Formula & System & Functional & Remark & Result \\
\hline
undercoordinated Si atom with two Si neighbours and one O neighbour near the interface of a La-doped HfO$_2$/SiO$_2$ stack on Si(001) & 0.4 Å into the Si from interface 4, the lower (001) face of Si against SiO2, total charge 0, reaction: Si• + H2 → Si-H + H & HISS + transition-state theory with a kT/h prefactor & one path at one site in one model; the released atom ends up bonded, not free; the same calculation in HSE06 missed its lab check & log10 of the ZPE-corrected forward rate constant in s⁻¹ at 125 °C 1.1; log10 of the ZPE-corrected forward rate constant in s⁻¹ at 400 °C 6.2; log10 of the ZPE-corrected reverse rate constant in s⁻¹ at 125 °C -6.2; log10 of the ZPE-corrected reverse rate constant in s⁻¹ at 400 °C 1.8 \\
SiO$_2$ on strained Si$_{0.75}$Ge$_{0.25}$(110), lattice-matched in-plane to Si & Si dangling bond (backed by three Si, a centre of the Pb family) near the interface, 0.9 Å into the Si0.75Ge0.25 from interface 1, total charge 0, reaction: Si• + H2 → Si-H + H & RPBE + transition-state theory with a kT/h prefactor & one path at one site in one model; the released atom ends up bonded, not free; the reactants have a lower arrangement; the same calculation in HSE06 missed its lab check & log10 of the ZPE-corrected forward rate constant in s⁻¹ at 125 °C 5.0; log10 of the ZPE-corrected forward rate constant in s⁻¹ at 400 °C 8.5 \\
an O vacancy near the interface of SiO2 on Si(001) (model 2) & 1.4 Å into the Si from interface 1, total charge 0, reaction: Si-Si + HF → Si-F + H-Si & r2SCAN + transition-state theory with a kT/h prefactor & one path at one site in one model; may include a change elsewhere in the stack; not checked against measurements & log10 of the ZPE-corrected forward rate constant in s⁻¹ at 125 °C -3.6; log10 of the ZPE-corrected forward rate constant in s⁻¹ at 400 °C 3.4; log10 of the ZPE-corrected reverse rate constant in s⁻¹ at 125 °C -10.2; log10 of the ZPE-corrected reverse rate constant in s⁻¹ at 400 °C -0.5 \\
V_O defect in the interface region of a-SiO$_2$ on a-InGaZnO$_4$ & 5.9 Å into the amorphous SiO2 from interface 2, total charge 0, reaction: Si-Si + H2O → Si-OH + H-Si & r2SCAN+rVV10 + transition-state theory with a kT/h prefactor & one path at one site in one model; not checked against measurements & log10 of the ZPE-corrected forward rate constant in s⁻¹ at 125 °C -8.8; log10 of the ZPE-corrected forward rate constant in s⁻¹ at 400 °C 0.3; log10 of the ZPE-corrected reverse rate constant in s⁻¹ at 125 °C -9.5; log10 of the ZPE-corrected reverse rate constant in s⁻¹ at 400 °C -0.1 \\
a Si dangling bond (backed by one Ge, one O and one Si) near the interface of HfO2/SiO2 on Si0.75Ge0.25(001) strained to Si & 0.6 Å into the Si0.75Ge0.25 from interface 1, the upper (001) face of Si0.75Ge0.25 against SiO2, total charge 0, reaction: Si• + HF → Si-F + H & LC-ωPBE + transition-state theory with a kT/h prefactor & one path at one site in one model; the released atom ends up bonded, not free; an end point may not be fully relaxed; the reactants have a lower arrangement; not checked against measurements & log10 of the ZPE-corrected forward rate constant in s⁻¹ at 125 °C -2.7; log10 of the ZPE-corrected forward rate constant in s⁻¹ at 400 °C 3.9 \\
Si$_2$N$_2$O on a Si(001) substrate & Si dangling bond (backed by three Si, a centre of the Pb family) near the interface, 0.8 Å into the Si from interface 1, total charge +1, reaction: Si-H + H on an anion → bare Si + H2 & HSE06 + transition-state theory with a kT/h prefactor & one path at one site in one model; the H2 is bound to the site; this method missed its lab check & log10 of the ZPE-corrected forward rate constant in s⁻¹ at 125 °C 7.6; log10 of the ZPE-corrected forward rate constant in s⁻¹ at 400 °C 10.0; log10 of the ZPE-corrected reverse rate constant in s⁻¹ at 125 °C 8.1; log10 of the ZPE-corrected reverse rate constant in s⁻¹ at 400 °C 10.3 \\
defect-free O site near the all-amorphous interface of Al$_2$O$_3$ on InGaZn$_4$O$_7$ & 0.2 Å into the amorphous InGaZn4O7 from interface 2, total charge +1, reaction: O-H → H on another O, sought towards the channel's middle & HSE06 + transition-state theory with a kT/h prefactor & one path at one site in one model; may include a change elsewhere in the stack; not checked against measurements & log10 of the ZPE-corrected forward rate constant in s⁻¹ at 125 °C 4.6; log10 of the ZPE-corrected forward rate constant in s⁻¹ at 400 °C 8.2; log10 of the ZPE-corrected reverse rate constant in s⁻¹ at 125 °C 9.6; log10 of the ZPE-corrected reverse rate constant in s⁻¹ at 400 °C 11.2 \\
Ge dangling bond with three Ge back-bonds in the near-interface region of Ge(001) covered by GeO$_2$ & 1.5 Å into the Ge from interface 2, total charge +1, reaction: Ge-H + H on an anion → bare Ge + H2 & HISS + transition-state theory with a kT/h prefactor & one path at one site in one model; the reactants have a lower arrangement; not checked against measurements & log10 of the ZPE-corrected forward rate constant in s⁻¹ at 125 °C 2.3; log10 of the ZPE-corrected forward rate constant in s⁻¹ at 400 °C 6.8 \\
V_O defect in the interface region of a-HfO$_2$ on a-InGaZn$_4$O$_7$ & 1.0 Å into the amorphous HfO2 from interface 1, total charge 0, reaction: the O vacancy + H2 → 2 H on its cations & HISS + transition-state theory with a kT/h prefactor & one path at one site in one model; not checked against measurements & log10 of the ZPE-corrected forward rate constant in s⁻¹ at 125 °C 10.5; log10 of the ZPE-corrected forward rate constant in s⁻¹ at 400 °C 11.7; log10 of the ZPE-corrected reverse rate constant in s⁻¹ at 125 °C -11.3; log10 of the ZPE-corrected reverse rate constant in s⁻¹ at 400 °C -1.2 \\
V_O defect in the interface region of a-Al$_2$O$_3$ on a-InGa$_3$Zn$_2$O$_8$ & 1.2 Å into the amorphous Al2O3 from interface 1, total charge +2, reaction: H in the O vacancy + H on a nearby anion → the vacancy + H2 & HSE06 + transition-state theory with a kT/h prefactor & one path at one site in one model; may include a change elsewhere in the stack; not checked against measurements & log10 of the ZPE-corrected forward rate constant in s⁻¹ at 125 °C -6.4; log10 of the ZPE-corrected forward rate constant in s⁻¹ at 400 °C 1.7; log10 of the ZPE-corrected reverse rate constant in s⁻¹ at 125 °C 6.5; log10 of the ZPE-corrected reverse rate constant in s⁻¹ at 400 °C 9.4 \\
threefold-coordinated As with a dangling bond, bonded to one As, one Ga and one In, near the interface of Al$_2$O$_3$ on the As-terminated In$_{0.5}$Ga$_{0.5}$As(001) surface & 1.4 Å into the In0.5Ga0.5As from interface 2, the lower As-terminated (001) face of In0.5Ga0.5As against Al2O3, total charge 0, reaction: As-H → bare As + H in a nearby bond & HSE06 + transition-state theory with a kT/h prefactor & one path at one site in one model; the bonds that change differ from those named; the reactants have a lower arrangement; not checked against measurements & log10 of the ZPE-corrected forward rate constant in s⁻¹ at 125 °C 5.4; log10 of the ZPE-corrected forward rate constant in s⁻¹ at 400 °C 8.7 \\
threefold-coordinated Si atom bonded to two N and one O, close to the Si$_4$O$_5$N$_2$/Si(001) interface & 1.9 Å into the amorphous Si4O5N2 from interface 1, total charge 0, reaction: Si• + H2 → Si-H + H & HSE06 + transition-state theory with a kT/h prefactor & one path at one site in one model; not checked against measurements & log10 of the ZPE-corrected forward rate constant in s⁻¹ at 125 °C 6.1; log10 of the ZPE-corrected forward rate constant in s⁻¹ at 400 °C 9.1 \\